First-principles data

H interstitial near the 4H-SiC(11-20)/nitrided SiO2 interface, 1.4 Å from interface 1 in a-SiO2, bonded to 1 N for q = +1 and to 1 Si for q = -1 by r2SCAN (remark: one site in one model; one charge is only metastable; the H stays a proton, with its electrons on the stack's own atoms; its depth differs with its charge; the same calculation in HSE06 missed its lab check) => (+1/0) charge transition level above the VBM of 4H-SiC 2.96 eV